In3Ga2B2P7 (R3m) by r2SCAN (remark: without LO-TO splitting) => highest zone-center phonon 722 cm⁻¹
LaNbS4 (P2/c) by PBEsol => lowest optical phonon at the zone centre (negative if imaginary) 61.51 cm⁻¹